First-principles data

We ran r2SCAN+rVV10 on the (01-1) F5O2Pd surface [P1, No. 1] (terminated by F over F and O2Pd) and found that its electron work function is 8.96 eV.
We ran DFT (r2SCAN) on the (001) CaRh2Sn2 surface [P4/nmm, No. 129] (terminated by Ca over Sn) and found that its electron work function is 2.52 eV.
We ran DFT (r2SCAN) on the (100) BCo2Fe surface [Pnma, No. 62] (terminated by Fe over B) and found that its electron work function is 4.22 eV.
We ran DFT (r2SCAN) on the (01-12) S3Se4SiY8 surface [R-3m, No. 166] (terminated by 2 Y over Se2S2) and found that its electron work function is 2.25 eV.
We ran DFT (r2SCAN) on the (001) Ge2InSr5 surface [I4/mcm, No. 140] (terminated by 2 Sr over SrGe2) and found that its electron work function is 3.05 eV.
When the (010) NbPt3 surface [Pmmn, No. 59] (terminated by a half layer of Pt over NbPt) is calculated with DFT (r2SCAN), the electron work function is 4.84 eV.
We ran DFT (r2SCAN) on the (0001) surface of La3Pd2ZnIn3 [P-62m] (ending in La3Zn over Pd2In3) and found that its electron work function is 3.01 eV.
We ran DFT (r2SCAN) on the (10-10) Cu4Si2Zr3 surface [P-62m, No. 189] (terminated by a half layer of Cu over Si) and found that its electron work function is 4.15 eV.
We ran DFT (r2SCAN) on the (100) Ga4Sm9 surface [I4/m, No. 87] (terminated by Sm over Sm and SmGa) and found that its electron work function is 3.08 eV.
When the (101) TiAl3-type Pd3Ta surface (terminated by Pd over Pd and Ta) is calculated with DFT (r2SCAN), the electron work function is 4.46 eV.
We ran DFT (r2SCAN) on the (001) surface of ThFe2Al10 [Cmcm] (ending in ThAl4 over Al) and found that its electron work function is 3.91 eV.
When the (110) surface of MnIr4 [I4/m] (ending in Mn over Ir) is calculated with DFT (r2SCAN), the electron work function is 4.00 eV.
We ran DFT (r2SCAN) on the (110) Al21Pd8 surface [I41/a, No. 88] (terminated by Al (out of 3 Al) over Al and Pd) and found that its electron work function is 4.51 eV.
When the (110) Fe4Ga surface [I4/m, No. 87] (terminated by a half layer of Ga over Fe) is calculated with DFT (r2SCAN), the electron work function is 4.54 eV.
We ran DFT (r2SCAN) on the (001) surface of Sc2GaGe [Amm2] (ending in Sc over Ga) and found that its electron work function is 3.11 eV.
When the (100) FeTa8 surface [I4/mmm, No. 139] (terminated by 3 Ta over Ta2Fe) is calculated with DFT (r2SCAN), the electron work function is 3.90 eV.